Computed values

Q: What does LDA give for a neutral indium-on-gallium antisite defect in InGaAlAs₃ (space group #44) (30-atom host supercell)?
A: The calculated E_gap (HOMO-LUMO) is 0.173 eV.

Q: What does LDA give for Zn substituting for Ga (site 4 of 4) in Ga4Te2SeS (space group P3m1) (1 in 16)?
A: The calculated E_gap (HOMO-LUMO) is 0.000 eV.